Within r²SCAN, ordered NiSi0.25Ge0.75 (No. 146) is found to have a density of states at the Fermi level of 0.297 states/eV per atom. antifluorite magnesium stannide (No. 225) was studied in r²SCAN, where its energy of formation equals -0.26 eV per atom. As measured, Mg2Sn (Fm-3m) has a formation enthalpy of -80.6 kJ/mol. ordered NbW0.5Mo0.5Se4 (No. 44) (-3% equibiaxial strain in (010)) was studied in PBE+D3(BJ), where its density of states within about 0.4 eV of the Fermi level equals 0.433 states/eV per atom, its energy relative to the unstrained cell equals 25.83 meV/atom and its mean in-plane stress, positive in tension equals -6.890 GPa. Sc4Ga3N7 (No. 8) was studied in PET-OMat-S (machine-learned potential), where its volume equals 10.9 Å³ per atom. Ta6O13 (No. 12) (+2.4% (001) biaxial strain, out-of-plane dimension fixed) was studied in rSCAN, where its density of states within about 0.4 eV of the Fermi level equals 0.301 states/eV per atom. Within GGA-PBEsol, CuAl4 (Ccce) (at 7.5 GPa) is found to have a volume of 15.3 Å³ per atom. TaWMo2S8 (No. 44) (+1.2% equibiaxial strain in (010)) was studied in r²SCAN+D3(BJ), where its lattice constant a equals 3.249 Å, its lattice constant b equals 24.40 Å, its lattice constant c equals 5.633 Å, its density equals 6.048 g/cm³, its mean distance to the nearest neighbour equals 2.419 Å and its shortest distance from Ta to its first shell of neighbours equals 2.440 Å. Within EAM (force field), Ti2CuAl2 (R3m) is found to have a lowest optical phonon at the zone centre (negative if imaginary) of 62.96 cm⁻¹. Mn2CoFe (P4/mmm) was studied in TPSS, where its volume equals 11.1 Å³ per atom. A 2D sheet of SnSSe was studied in PBE+D3 (remark: doubtful), where its ionization potential equals 6.14 eV. CaTbMn2O6 (No. 31) was studied in PBE+U, where its energy of formation equals -2.79 eV per atom. Within GGA-PBE, Cs2PbSnBr6 (No. 123) (+1.2% equibiaxial strain in (110)) is found to have a calculated band gap of 1.13 eV.